Simulation summary

Compound, Symmetry, Case, Method, Result, observed
Zn3FeNaF9, P-6c2, -, PBE+U, largest atomic spin magnetic moment 3.790 Bohr magnetons, -
CuO, P6_3/mmc, under 2.5 GPa, PBEsol, crystal density 5.641 g/cm³; shortest distance between copper and a neighbouring atom 1.828 Å, "CuO (tenorite, C2/c) at ambient pressure: density 6.509 g/cm³ (X-ray)"
ordered Mg0.5Zn0.5Sc2Se4, F-43m, -, PBE0, theoretical Eg^dir 2.155 eV, -
Al6Fe6Hf, Immm, -, PBE, formation energy -0.39 eV/atom, -
Fe3Pt2Ni3, Pmmm, +3% shear strain between [100] and [010], PET-OMat-S (machine-learned potential), energy relative to the unstrained structure 4.236 meV/atom; σ_shear 3.631 GPa, -
In2Sc2YN5, Imm2, -, WC, theoretical Eg^dir 1.241 eV, -
Si4C3Ge, Pmm2, at 4 GPa, MS2, theoretical energy gap 0.00 eV, -
ordered InSbS1.5Te1.5, -, free-standing 2D crystal, PBEsol, theoretical energy gap 0.22 eV, -